First-principles data

[rev-vdW-DF2] hydroxylated (101) face of α-cristobalite SiO₂ with 4.9 OH nm⁻² present as single silanols, band of the symmetric C-H stretch of CH3 bonded to N (6 modes per cell) at the reacting site after the step Zn-O-H* + Hf(NMe2)4 → Zn-O-Hf(NMe2)3* + HNMe2 (earlier: ZnMe2 binds at O-H and loses Me as CH4, then H2O replaces the grafted group's Me with OH, releasing CH4), cell covering 1.6 square nanometres (remark: the product may have lower forms): mean bond length ⟨r⟩ of the stretching bonds = 1.109 Å